Calculated properties

Calculations on AuMg2AlTe4 (I-42m) (at 1.5 GPa) with HSE06 hybrid DFT yield a calculated band gap of 2.20 eV.